Simulation summary

| crystal | symmetry | system | functional | result |
|---|---|---|---|---|
| tetragonal AuPt6Cr | P4/mmm | neutral Cr-site vacancy, 32-atom host supercell | PBEsol | density of states within about 0.4 eV of the Fermi level 1.094 states/eV per atom; spin polarisation near the Fermi level 21.91 %; largest spin moment on one atom 2.104 μB |
| hexagonal Ru3Ta | P63/mmc | - | TM | density of states within about 0.4 eV of the Fermi level 1.163 states/eV per atom |